With r2SCAN+U, we obtain for tetragonal cobalt manganite (CoMn$_2$O$_4$) in I4$_1$/amd, no. 141 (for T = 600 K) a median mean free path of heat-carrying phonons of 48 nm, a median speed of heat-carrying phonons of 3.4 km s⁻¹ and a median relaxation time of heat-carrying phonons of 11 ps.

With r2SCAN+rVV10, we obtain for KNdGeS4 in P21 (at 600 K) a median mean free path of heat-carrying phonons of 7.2 nm, a median speed of heat-carrying phonons of 2.0 km s⁻¹ and a median relaxation time of heat-carrying phonons of 3.2 ps.